binary-encounter-Bethe (BEB) theory on Hartree-Fock orbitals with an ωB97M-V threshold gives gaseous AlCl(PH3) (name: chloro(phosphine)aluminium) (remark: not checked against measurements) a σ_ion (total, electron impact, 70 eV) of 11.6 Å², a σ_ion (total, electron impact, 100 eV) of 10.7 Å², a σ_ion (total, electron impact, 200 eV) of 7.81 Å², a σ_ion (total, electron impact, 500 eV) of 4.31 Å² and a σ_ion (total, electron impact, 1000 eV) of 2.54 Å².

DFT (LDA) predicts that wurtzite-type Al0.75Sc0.25N with lutetium substituted on 12.5% of the cation sites (fully relaxed, one Al30Sc12Lu6N48 SQS, lowest unconstrained polarization switching pathway found for 48 f.u.) (remark: not checked against measurements) has a transition-state energy for polarization switching, relative to the initial polar state of 54.6 meV per formula unit.

B2GP-PLYP-D3(BJ)//ωB97X-D3(BJ) gives the gas-phase dissociative electron attachment e⁻ + TiCpBr3 → TiCpBr2 + Br⁻ (remark: not checked against measurements) an E_th (thermochemical, 0 K) of 0.08 eV.

CCSD(T)//ωB97X-D3(BJ) gives gaseous GaF(OH) (name: fluoro(hydroxo)gallium) (remark: not checked against measurements) a vertical ionization energy of 9.52 eV, an adiabatic IP of 8.46 eV, an EA_v of 2.04 eV, an EA_ad of 2.51 eV and an E(neutral) − E(anion) at the anion's equilibrium geometry of 3.03 eV.

DFT-HSE06 gives the C-vacancy pair (C_N–V_N) in wurtzite aluminum nitride (charge +3, spin 1/2, about Cs symmetry, nucleus: Al with 3 N at 1.88 to 1.89 Å and 1 C at 1.93 Å, 1.93 Å from the atom with the most spin) (remark: the isotropic part lacks core polarization) a principal ²⁷Al hyperfine coupling of smallest magnitude of -25.1 MHz, a ²⁷Al principal hyperfine constant A_ii (middle in magnitude) of -25.4 MHz and a largest-magnitude principal value of the ²⁷Al hyperfine tensor of -25.9 MHz.

ωB97M-V/SMD//B3LYP-D4 with no outer waters predicts that C9H8NO⁺ in water (singlet, protonated at phenolic O and ring N; ligand, in any protonation state: 8-hydroxyquinolinate) has an ε_HOMO of -8.809 eV, an energy of the lowest unoccupied molecular orbital (which may be diffuse) of -0.682 eV, a continuum-model energy of solvation of -231.5 kJ mol⁻¹ and a dipole moment about the center of mass of 3.48 D.

harmonic transition-state theory on RPBE//rev-vdW-DF2 predicts that the reaction Mo((CH3)3CN)* + O* → Mo(CH3C(CH2)(CH3)N)* + OH* on Mo(110) (remark: a bond is so stretched that an adsorbate may be little more than its pieces; a ligand is bound by another atom than usual; the barrier may be far too high, as the path may not begin at the reactant's lowest pose) has a log10(k_f/s⁻¹) at 200 °C, per site at unit coverages of -8.3, a log10(k_f/s⁻¹) at 300 °C, per site at unit coverages of -4.7 and a log10(k_f/s⁻¹) at 400 °C, per site at unit coverages of -2.1.

HSE06 on r²SCAN geometries gives a Ga atom (bonded to 5 O at 1.90 to 1.99 Å) in amorphous indium-gallium oxide (1:1 In:Ga) (pristine structure from quench run 2) (remark: such values missed their lab check; a learned potential made the glass) a ⁷¹Ga quadrupolar coupling constant C_Q of 14.3 MHz.

rev-vdW-DF2 predicts that an ordered monolayer of the carboxylic acid C12H22O2 (R-COOH → RCOO* + H*, R = undec-10-enyl, H* on a surface anion) on bare monoclinic HfO2(-111) substrate (2.29 molecules/nm², 1 per cell) (remark: not checked against measurements) has a reaction energy per molecule relative to the uncoated surface and gas-phase molecules (negative = favorable) of -3.26 eV and an areal reaction energy ΔE/A (uncoated surface and gas as reference, ΔE < 0 favorable) of -7.5 eV/nm².

transition-state theory on rev-vdW-DF2//r²SCAN+rVV10 predicts that the reaction O-SiPh(OMe)2* + H2O → O-SiPh(OH)(OMe)* + MeOH (co-reactant's ligand exchange; following O-H* + SiPh(OMe)3 → O-SiPh(OMe)2* + MeOH; the grafted Si is bonded to one O of the surface) on OH-terminated α-cristobalite SiO2(101), 4.9 single SiOH/nm² (1.63 nm² slab cell) (remark: r2SCAN+rVV10 missed its lab check on barriers; a higher saddle may lie on the way) has a log10 k (s⁻¹) for barrier crossing from the adsorbed state, 300 °C of 1.4 and a log10 k (s⁻¹) for barrier crossing from the adsorbed state, 400 °C of 2.8.

HSE06 on r²SCAN geometries predicts that an In atom (bonded to 6 O; 3.83 Å from the defect) at an O vacancy holding one H (charge -1; as H on metal; the missing O was bonded to 4 In; nearest metals In at 1.9 Å, In at 2.0 Å, In at 2.3 Å, In at 2.3 Å and Ga at 3.5 Å) in amorphous InGaZnO_x (In/Ga/Zn molar ratio 3/1/2) (remark: such values missed their lab check, which had only other elements; a learned potential made the glass; metals trap two of the electrons, and in HSE06 such forms are almost never as stable as charge +1; the sign means little, as η is near 1) has a ¹¹⁵In C_Q of 125 MHz.

DFT-PBEsol gives HfNiGe (Pnma) (r2SCAN-relaxed structure, b < a < c) a ρλ along the a axis at constant λ of 146 ×10⁻¹⁶ Ω m², a ρλ along the b axis at constant λ of 78.5 ×10⁻¹⁶ Ω m², a ρλ along the c axis at constant λ of 101 ×10⁻¹⁶ Ω m² and a constant-mean-free-path ρλ (harmonic mean over the three principal axes) of 102 ×10⁻¹⁶ Ω m².

PBEsol + harmonic transition-state theory on rescaled r²SCAN geometries and vibrations predicts that migration of the B interstitial in Ti (titanium) (P63/mmc) (fastest diffusion direction, in the (001) plane, p(B2H6) = p(H2) = 1 bar, assuming a dilute solution and no compound formation) (remark: the same calculation in r2SCAN missed its lab check on diffusivities; beyond the dilute limit, so only a formal value) has a common logarithm of the permeability coefficient in atoms per metre per second at 100 °C of 18.4, a common logarithm of the permeability coefficient in atoms per metre per second at 400 °C of 22.7 and a common logarithm of the permeability coefficient in atoms per metre per second at 800 °C of 24.9.

LAK predicts that an O vacancy in a stack of amorphous Ta2O5 between TiN(001) electrodes with 5.2 more O per nm² (6.2 Å from the electrode's outer plane at interface 1, in the amorphous Ta2O5, at a site bonded to 3 Ta, 8.6×10¹³ per cm²) (remark: one site in one model; includes a wider rearrangement of the stack; a lone defect's would differ; not checked against measurements) has an E^f at E_F of the metal electrode, vs. O2 molecules of 3.20 eV, a ΔE_scav for this O taking an inner N site of the electrode, with the N displaced towards or into the interface, negative if favorable of 3.54 eV, a scavenging energy for moving this site's O into an existing N vacancy in the electrode (negative = favourable) of -1.40 eV and a ΔE_seg of O from this site to the nearer interface (negative = favourable) of 1.62 eV.

ωB97M-V with measured sublimation enthalpies and rev-vdW-DF2's formation energy of the solid gives the reaction Ru(tmm)(CO)3(g) + SiH3N(CH3)2(g) → RuSi(s) + CH3NCH2(g) + 4/3 CH3CCH(g) + 3 CO(g) + 7/3 H2(g) (tmm: trimethylenemethane) (remark: this method missed its lab check) an enthalpy change of the reaction at 298 K of 2.78 eV.

ωB97M-V//ωB97X-D3(BJ) gives the gas-phase dissociation SeCl(SMe)⁻ → Se(SMe)⁻ + Cl (remark: not checked against measurements) a dissociation energy D_0 of 2.24 eV.

DFT-HSE06 predicts that a regular Si atom (as a self-trapping site) near the interface of monoclinic HfO2(001) on amorphous SiO2 (0.6 Å into the amorphous SiO2 from interface 1, at a site bonded to 4 O, Fermi level at the VBM of monoclinic HfO2) (remark: one site in one model; the carrier is trapped on other atoms nearby; not checked against measurements) has a formation energy relative to the as-built neutral site at charge +2 of -2.28 eV, a formation energy relative to the as-built neutral site at charge +1 of -0.96 eV and a formation energy relative to the as-built neutral site at charge -1 of 5.68 eV.

rev-vdW-DF2 gives cyclo[CH(Si)CHCHCHCH] adsorbed on Ni/Si-terminated NiSi(010) (axes b < a < c) (remark: this method missed its lab check) a formation energy relative to SiH4(g), CH4(g) and H2(g) of 4.39 eV.

r²SCAN+rVV10//rev-vdW-DF2 gives an adlayer of atomic Mo on Mo/N-terminated β-Mo2N(001) (simulation cell of 1.08 nm² in the surface plane) (remark: not checked against measurements; lies above a mixture of thinner and denser layers in rev-vdW-DF2) an integral formation energy per adsorbate at 3.7 nm⁻², Mo(s) reference of 1.44 eV, an integral formation energy per adsorbate at 5.6 nm⁻², Mo(s) reference of 1.21 eV, an integral formation energy per adsorbate at 13.0 nm⁻², Mo(s) reference of 0.85 eV and an integral formation energy per adsorbate at 16.7 nm⁻², Mo(s) reference of 0.62 eV.

DFT-HSE06 gives a vacancy of P in zinc-blende InP (F-43m) (charge +2, spin 1/2, about C3v symmetry, nucleus: P with 4 In at 2.51 to 2.59 Å, 2.51 Å from the atom with the most spin, mean of 3 alike) (remark: this charge is never the stable one; the isotropic part lacks core polarization) a ³¹P principal hyperfine coupling constant (smallest in magnitude) of -0.50 MHz, a ³¹P principal hyperfine coupling constant (intermediate in magnitude) of 0.60 MHz and a strongest principal phosphorus-31 hyperfine coupling of 19.1 MHz.

RPBE//rev-vdW-DF2 gives the reaction Rh(acac)* → Rh(CH3C(O)CC(CH3)O)* + H* on Al/Rh-terminated RhAl(110) (acac: acetylacetonate) an intrinsic activation energy of the surface step, from the adsorbed reactant of 0.62 eV.

CCSD(T)//ωB97X-D3(BJ) gives the gas-phase dissociative electron attachment e⁻ + AsMe2(NHMe) → AsMe2⁻ + NHMe (remark: not checked against measurements) an E_th (thermochemical, 0 K) of 2.01 eV.

HSE06 ΔSCF on HSE06+D3(BJ) geometries gives the mean line of the regular Sn atoms inside the SnO in a stack of amorphous Al2O3 on the (001) surface of SnO (remark: one small model of the interface) a tin 3d5/2 core-electron binding energy (ref. SnO VBM, single-line experimental calibration) of 486.42 eV.

DFT-r2SCAN predicts that an O atom (bonded to 3 In at 2.09 to 2.15 Å) (the higher in coupling of 2 such) in amorphous In2O3 (defect-free, quenched sample 2) (remark: such values missed their lab check; a learned potential made the glass) has a NQCC C_Q for ¹⁷O of 4.57 MHz and an EFG tensor asymmetry of 0.27.

DFT-r2SCAN predicts that an O atom (bonded to 3 In and 1 Zn at 2.02 to 2.64 Å) in amorphous InGaZnO4 of low density (5.24 g/cm³) (defect-free, quenched sample 3) (remark: such values missed their lab check; a learned potential made the glass) has a NQCC C_Q for ¹⁷O of 2.66 MHz and an EFG tensor asymmetry of 0.86.

DFT-HSE06 gives cubic Laves phase CaPd2 (cell and coordinates from the r²SCAN meta-GGA) an areal ballistic conductance for transport normal to the (001) plane of 0.321 ×10¹⁵ S/m², an areal ballistic conductance for transport normal to the (110) plane of 0.323 ×10¹⁵ S/m² and an areal ballistic conductance for transport normal to the (111) plane of 0.326 ×10¹⁵ S/m².

scalar-relativistic Hartree-Fock gives an isolated pair of neutral Se and Xe atoms (lowest electronic state found, relative to the separate atoms) (remark: not checked against measurements) a pair interaction energy at an interatomic distance of 3.5 Å of 0.155 eV.

binary-encounter-Bethe (BEB) theory on Hartree-Fock orbitals with an ωB97M-V threshold gives gaseous P(tBu) (name: (tert-butyl)phosphorus) (remark: not checked against measurements) a Maxwellian electron-impact ionization rate coefficient at T_e = 2 eV of 5.7e-16 m³/s, a Maxwellian electron-impact ionization rate coefficient at T_e = 3 eV of 3.8e-15 m³/s, a Maxwellian electron-impact ionization rate coefficient at T_e = 5 eV of 2.2e-14 m³/s and a Maxwellian electron-impact ionization rate coefficient at T_e = 10 eV of 1.1e-13 m³/s.

rev-vdW-DF2//r²SCAN+rVV10 predicts that the etch step HF(g) → F (on 1 W) + H (on 1 O) (HF splitting its H-F bond, starting over W and O) on W(110), with half a layer of O in threefold hollows (2×1) (lateral cell area of 1.13 nm²) (remark: not checked against measurements) has a reaction barrier with respect to the adsorbed reactant of 0.05 eV, an energy of the transition state relative to the isolated reactants of -0.26 eV, a reverse activation barrier, E_a,rev of 0.37 eV and a maximum energy climb along the reaction path, from any state to a later one of 0.05 eV.

DFT-r2SCAN predicts that interstitial Ru in amorphous Ga2O3 (defect charge +2, energetically preferred site of each cell, arithmetic mean over cells) (remark: this method missed its lab check; a learned potential made the glass; charge or spin leaves the guest in some cells; an electronic state is unsure) has a distance from Ru to its nearest neighbor of 1.98 Å.

HSE06 (relaxed in HSE06) gives Cl on O's site in amorphous In-Ga-Zn oxide (In:Ga:Zn = 1:3:2) (mean over sites) (remark: a learned potential made the glass; not checked against measurements) an energy of the oxygen vacancy filling reaction with half a molecule of Cl2 (defect charge 0 unfilled and +1 filled, Fermi level at the conduction band minimum, negative if favoured) of -0.92 eV and an energy of the oxygen vacancy filling reaction with half a molecule of Cl2 (defect charge +2 unfilled and +1 filled, Fermi level at the conduction band minimum, negative if favoured) of -1.66 eV.

ωB97M-V/SMD//B3LYP-D4 with no outer waters gives Ru(C4H5O6)(H2O)4²⁺ (aq) (octahedral, doublet, ligand bound by 1 alcohol O and 1 carboxyl O, protonated at alcohol O and carboxyl O ×2; ligand, in any protonation state: L-tartrate) an ε_HOMO of -9.826 eV, an energy of the lowest unoccupied molecular orbital (which may be diffuse) of -1.007 eV, a continuum-model energy of solvation of -889.6 kJ mol⁻¹ and a dipole moment about the center of mass of 11.00 D.